First-principles data

At the r²SCAN+rVV10 level, MgCd4Te5 (space group I-4) shows a shear modulus of elasticity of 13 GPa and a modulus of elasticity in tension of 36 GPa.